| compound | method | energy above the quartz form [kJ/mol per T] |
|---|---|---|
| AFI-type SiO2 at 270 K and 2 bar | PBE-D3(BJ) | 9.4 |